Calculated properties

| Compound | Symmetry | Case | Method | Remark | Axial ⁹¹Zr hyperfine coupling b (A∥ = a + 2b) [MHz] |
|---|---|---|---|---|---|
| monoclinic ZrO2 | P21/c | Nb on Zr's site next to interstitial F, charge -1, spin 1/2, about C1 symmetry, nucleus: Zr with 7 O at 2.05 to 2.30 Å, 3.38 Å from the atom with the most spin | PBEsol on HSE06 geometries | hardly checked against measurements for such a metal; the isotropic part lacks core polarization | 0.48 |